First-principles data

Task: estimate the PBE result for a Cd substitutional on In (next to 3 As and 1 Sb) in In<sub>2</sub>Ga<sub>2</sub>As<sub>3</sub>Sb (space group Pm) (1 in every 8 substituted).
Answer: lattice constant a 7.053 Å, lattice constant b 4.215 Å, lattice constant c 7.543 Å, mean distance from the doped site to its 4 nearest neighbours 2.699 Å and change in volume per atom -0.473 %

Task: estimate the PBE+D3(BJ) result for NbWO4 (space group P-6m2).
Answer: lattice constant a 2.891 Å and lattice constant c 9.858 Å

Q: What does PBEsol give for Sc substituting for Nb (site 1 of 3) in TaNbC (space group P3m1) (16.7% Sc)?
A: The lattice constant a is 3.107 Å, the lattice constant c is 14.94 Å, the mean distance from the doped site to its 3 nearest neighbours is 2.255 Å and the change in volume per atom is 1.218 %.

Task: estimate the LDA result for a (100) film of WP (about 11 Å thick).
Answer: lattice constant a 3.212 Å, lattice constant b 6.191 Å, mean distance to the nearest neighbour 2.434 Å and height between the outermost atoms 10.25 Å

Task: estimate the PBE result for a Bi substitutional on Si (site 1 of 5) in GeSi<sub>5</sub>C<sub>5</sub>Sn (space group P3m1) (1 in every 20 substituted).
Answer: lattice constant a 3.286 Å, lattice constant c 16.97 Å, mean distance from the doped site to its 4 nearest neighbours 2.257 Å and change in volume per atom 2.934 %

Q: What does r2SCAN give for a P substitutional on As (8-fold site) in Hf<sub>2</sub>SiAs<sub>3</sub> (space group P-4m2) (1 in every 12 substituted)?
A: The lattice constant a is 3.627 Å, the lattice constant c is 8.158 Å, the mean distance from the doped site to its 8 nearest neighbours is 2.659 Å and the change in volume per atom is -0.976 %.

Experimentally, SiO2 (P3121) has a = 4.9, c = 5.39 Å (α quartz, 298 K).
Task: estimate the PBE result for α-quartz silica.
Answer: lattice constant a 5.021 Å and lattice constant c 5.510 Å

Task: estimate the PBE result for NaP<sub>2</sub>BiSe<sub>6</sub> (space group P2<sub>1</sub>).
Answer: lattice constant a 7.047 Å, lattice constant b 7.599 Å, lattice constant c 10.03 Å, density 4.753 g/cm³, mean distance to the nearest neighbour 2.361 Å and β of the conventional cell 92.59 °

Task: estimate the PBE+D3(BJ) result for NbTaS2Se2 (space group P3m1).
Answer: lattice constant a 3.365 Å and lattice constant c 12.27 Å

Task: estimate the PBEsol result for WMoSi<sub>4</sub> (space group P4/mmm).
Answer: lattice constant a 3.200 Å and lattice constant c 7.828 Å

Q: What does PBEsol give for a slab cut parallel to the (0001) plane of gadolinium oxide (with a thickness of about 12 Å)?
A: The lattice constant a is 3.702 Å, the mean distance to the nearest neighbour is 2.298 Å and the height between the outermost atoms is 10.00 Å.

Task: estimate the PBE result for a Ni substitutional on Cu in Be<sub>8</sub>Cu<sub>2</sub>MgCd (space group P-4m2) (1 in every 8 substituted).
Answer: lattice constant a 4.434 Å, lattice constant c 6.288 Å, mean distance from the doped site to its 16 nearest neighbours 2.607 Å and change in volume per atom -0.588 %

Q: What does r2SCAN give for In<sub>3</sub>Al<sub>3</sub>AsSb<sub>5</sub> (space group Pmm2)?
A: The lattice constant a is 4.436 Å, the lattice constant b is 4.451 Å and the lattice constant c is 18.83 Å.

Task: estimate the PBE+D3(BJ) result for an As substitutional on S in Hg<sub>3</sub>S<sub>2</sub>Te (space group C2) (1 in every 8 substituted).
Answer: lattice constant a 7.612 Å, lattice constant b 4.161 Å, lattice constant c 9.820 Å, mean distance from the doped site to its 2 nearest neighbours 2.537 Å and change in volume per atom -1.219 %

Task: estimate the r2SCAN result for a Ti substitutional on Sc (site 1 of 2) in ScAuSi (space group P-6m2) (x_Ti = 25%).
Answer: lattice constant a 4.218 Å, lattice constant c 6.715 Å, mean distance from the doped site to its 14 nearest neighbours 2.948 Å and change in volume per atom -2.608 %

Q: What does LDA give for Ba<sub>2</sub>ScNbO<sub>6</sub> (space group P4/mmm)?
A: The lattice constant a is 4.051 Å, the lattice constant c is 8.162 Å, the density is 6.303 g/cm³, the mean distance to the nearest neighbour is 2.141 Å and the mean distance from Nb to its 6 nearest neighbours is 1.989 Å.